Computed values

Formula  System  Functional  Remark  log10 of the reaction rate per free site in s⁻¹ from the gas at 1 Torr and 200 °C  log10 of the reaction rate per free site in s⁻¹ from the gas at 1 Torr and 300 °C  log10 of the reaction rate per free site in s⁻¹ from the gas at 1 Torr and 400 °C
α-cristobalite SiO<sub>2</sub>(101) terminated by 4.9 non-geminal single silanol groups per nm²  reaction O-Ru(C5H5)* + O3 → O-Ru(C5H5O3)* (oxidant's insertion; following O-H* + RuCp2 → O-Ru(C5H5)* + CpH; the grafted Ru is bonded to one O and one OH of the surface), 1.63 nm² cell  transition-state theory on rev-vdW-DF2//r²SCAN+rVV10  not checked against measurements; a barrierless path may exist; a spin crossing wasn't calculated; its electronic state is in doubt; one determinant describes ozone poorly  2.4  2.4  2.3